First-principles data

- AlGaRh4Ni2 [P4/mmm]: r²SCAN electron occupation of the 4p subshell per gallium atom 2.3, normalized first moment of the occupied Ga 4p projected density of states about EF -4.15 eV, electron occupation of the 3p subshell per aluminum atom 2.2, normalized first moment of the occupied Al 3p projected density of states about EF -4.09 eV
- CuGaF6 [R-3]: r²SCAN electron occupation of the 2p subshell per fluorine atom 5.6, centroid of the occupied F 2p PDOS (E_VBM = 0) -1.78 eV
- Pd4Sr2AsP3 [P-4m2]: r²SCAN electron occupation of the 3p subshell per phosphorus atom 3.9, normalized first moment of the occupied P 3p projected density of states about EF -3.65 eV
- Ga6VTi5 [Immm]: r²SCAN electron occupation of the 4p subshell per gallium atom 2.4, normalized first moment of the occupied Ga 4p projected density of states about EF -3.38 eV
- SrLa7 [Immm]: r²SCAN electron occupation of the 5d subshell per lanthanum atom 2.3, normalized first moment of the occupied La 5d projected density of states about EF -0.93 eV, electron occupation of the 4f subshell per lanthanum atom 0.1, normalized first moment of the occupied La 4f projected density of states about EF -0.67 eV
- SnPd9Hf2 [P4/mmm]: r²SCAN electron occupation of the 5p subshell per tin atom 2.4, normalized first moment of the occupied Sn 5p projected density of states about EF -4.47 eV
- Mo3W2Nb2 [C2/m]: r²SCAN electron occupation of the 4d subshell per niobium atom 4.2, normalized first moment of the occupied Nb 4d projected density of states about EF -2.32 eV, electron occupation of the 5d subshell per tungsten atom 4.8, normalized first moment of the occupied W 5d projected density of states about EF -2.63 eV, electron occupation of the 4d subshell per molybdenum atom 5.2, normalized first moment of the occupied Mo 4d projected density of states about EF -2.55 eV
- Pd12MnY3 [P4/mmm]: r²SCAN electron occupation of the 4d subshell per yttrium atom 2.0, normalized first moment of the occupied Y 4d projected density of states about EF -2.83 eV, electron occupation of the 3d subshell per manganese atom 5.4, normalized first moment of the occupied Mn 3d projected density of states about EF -2.98 eV, electron occupation of the 4d subshell per palladium atom 9.4, normalized first moment of the occupied Pd 4d projected density of states about EF -2.59 eV
- NH4SbCl6 [C2/c]: r2SCAN+rVV10 electron occupation of the 5p subshell per antimony atom 1.4, centroid of the occupied Sb 5p PDOS (E_VBM = 0) -3.95 eV, electron occupation of the 3p subshell per chlorine atom 5.4, centroid of the occupied Cl 3p PDOS (E_VBM = 0) -1.38 eV
- La4AgC [C2/c]: r²SCAN electron occupation of the 2p subshell per carbon atom 3.0, normalized first moment of the occupied C 2p projected density of states about EF -2.06 eV
- MgHfRhIn [P4mm]: r²SCAN electron occupation of the 5d subshell per hafnium atom 3.0, normalized first moment of the occupied Hf 5d projected density of states about EF -2.70 eV, electron occupation of the 4d subshell per rhodium atom 8.5, normalized first moment of the occupied Rh 4d projected density of states about EF -3.12 eV, electron occupation of the 5s subshell per indium atom 1.2, normalized first moment of the occupied In 5s projected density of states about EF -6.11 eV
- InPt4Eu [F-43m]: r²SCAN electron occupation of the 5d subshell per europium atom 2.1, normalized first moment of the occupied Eu 5d projected density of states about EF -3.62 eV, electron occupation of the 4f subshell per europium atom 6.7, normalized first moment of the occupied Eu 4f projected density of states about EF -0.25 eV, electron occupation of the 5d subshell per platinum atom 8.9, normalized first moment of the occupied Pt 5d projected density of states about EF -3.28 eV
- C14H17BF2N4 [P-1]: r2SCAN+rVV10 electron occupation of the 2p subshell per carbon atom 2.8, centroid of the occupied C 2p PDOS (E_VBM = 0) -5.76 eV, electron occupation of the 1s subshell per hydrogen atom 0.7, centroid of the occupied H 1s PDOS (E_VBM = 0) -6.29 eV, electron occupation of the 2p subshell per boron atom 1.1, centroid of the occupied B 2p PDOS (E_VBM = 0) -7.87 eV
- In2Ag4Ba3 [C2/m]: r²SCAN electron occupation of the 5p subshell per indium atom 2.8, normalized first moment of the occupied In 5p projected density of states about EF -1.68 eV
- InAgSc [P-6m2]: r²SCAN electron occupation of the 5p subshell per indium atom 2.8, normalized first moment of the occupied In 5p projected density of states about EF -2.50 eV
- antiperovskite PtMn3N: r²SCAN electron occupation of the 3d subshell per manganese atom 5.4, normalized first moment of the occupied Mn 3d projected density of states about EF -3.44 eV, electron occupation of the 5d subshell per platinum atom 9.2, normalized first moment of the occupied Pt 5d projected density of states about EF -3.49 eV, electron occupation of the 2p subshell per nitrogen atom 4.4, normalized first moment of the occupied N 2p projected density of states about EF -6.21 eV
- ScCo2Ge [Fm-3m]: r²SCAN electron occupation of the 4p subshell per germanium atom 3.3, normalized first moment of the occupied Ge 4p projected density of states about EF -4.12 eV
- In2PdBaSi [I4mm]: r²SCAN electron occupation of the 5p subshell per indium atom 2.1, normalized first moment of the occupied In 5p projected density of states about EF -3.12 eV, electron occupation of the 3p subshell per silicon atom 3.1, normalized first moment of the occupied Si 3p projected density of states about EF -2.54 eV
- Cs2SiOSe2 [C2/m]: r2SCAN+rVV10 electron occupation of the 4p subshell per selenium atom 4.9, centroid of the occupied Se 4p PDOS (E_VBM = 0) -1.03 eV
- Ta2Se9 [C2/c]: r2SCAN+rVV10 electron occupation of the 5d subshell per tantalum atom 4.0, electron occupation of the 4p subshell per selenium atom 4.2, centroid of the occupied Se 4p PDOS (E_VBM = 0) -3.64 eV
- Al2Ga4La3 [C2/m]: r²SCAN electron occupation of the 4p subshell per gallium atom 2.3, normalized first moment of the occupied Ga 4p projected density of states about EF -2.11 eV, electron occupation of the 3p subshell per aluminum atom 2.1, normalized first moment of the occupied Al 3p projected density of states about EF -2.24 eV
- C13H15IO4 [P1]: r2SCAN+rVV10 electron occupation of the 5p subshell per iodine atom 5.0, centroid of the occupied I 5p PDOS (E_VBM = 0) -1.17 eV
- Au2CoLa5 [Pbam]: r²SCAN electron occupation of the 5d subshell per lanthanum atom 2.3, normalized first moment of the occupied La 5d projected density of states about EF -1.55 eV, electron occupation of the 4f subshell per lanthanum atom 0.2, normalized first moment of the occupied La 4f projected density of states about EF -1.50 eV, electron occupation of the 3d subshell per cobalt atom 7.9, normalized first moment of the occupied Co 3d projected density of states about EF -1.84 eV
- AlGa5 [Cmmm]: r²SCAN electron occupation of the 4s subshell per gallium atom 1.2, normalized first moment of the occupied Ga 4s projected density of states about EF -5.30 eV, electron occupation of the 4p subshell per gallium atom 1.8, normalized first moment of the occupied Ga 4p projected density of states about EF -4.50 eV, electron occupation of the 3p subshell per aluminum atom 1.8, normalized first moment of the occupied Al 3p projected density of states about EF -4.75 eV
- Gd2Si2O7 [P-1]: r²SCAN electron occupation of the 2p subshell per oxygen atom 5.0, centroid of the occupied O 2p PDOS (E_VBM = 0) -2.63 eV
- Mo4P3 [Pnma]: r²SCAN electron occupation of the 4d subshell per molybdenum atom 5.4, normalized first moment of the occupied Mo 4d projected density of states about EF -3.04 eV, electron occupation of the 3p subshell per phosphorus atom 3.4, normalized first moment of the occupied P 3p projected density of states about EF -4.97 eV
- PON3F2 [P-1]: r2SCAN+rVV10 electron occupation of the 2p subshell per fluorine atom 5.5, centroid of the occupied F 2p PDOS (E_VBM = 0) -5.35 eV
- Sn4Ag3PtBa2 [P-4m2]: r²SCAN electron occupation of the 5s subshell per tin atom 1.6, normalized first moment of the occupied Sn 5s projected density of states about EF -7.30 eV, electron occupation of the 5p subshell per tin atom 3.2, normalized first moment of the occupied Sn 5p projected density of states about EF -2.51 eV
- Hf7Zr3 [Immm]: r²SCAN electron occupation of the 5d subshell per hafnium atom 3.0, normalized first moment of the occupied Hf 5d projected density of states about EF -1.54 eV, electron occupation of the 4d subshell per zirconium atom 3.2, normalized first moment of the occupied Zr 4d projected density of states about EF -1.54 eV
- InCu6O8Cl [Fm-3m]: r²SCAN electron occupation of the 3d subshell per copper atom 9.2, normalized first moment of the occupied Cu 3d projected density of states about EF -3.02 eV, electron occupation of the 5s subshell per indium atom 0.6, normalized first moment of the occupied In 5s projected density of states about EF -5.65 eV, electron occupation of the 5p subshell per indium atom 0.7, normalized first moment of the occupied In 5p projected density of states about EF -4.63 eV
- MnSbS2 [R-3m]: r²SCAN electron occupation of the 3p subshell per sulfur atom 4.7, normalized first moment of the occupied S 3p projected density of states about EF -3.76 eV
- Au2Ag2Ca3 [Cmmm]: r²SCAN electron occupation of the 4d subshell per silver atom 9.9, normalized first moment of the occupied Ag 4d projected density of states about EF -4.82 eV, electron occupation of the 5d subshell per gold atom 9.8, normalized first moment of the occupied Au 5d projected density of states about EF -4.87 eV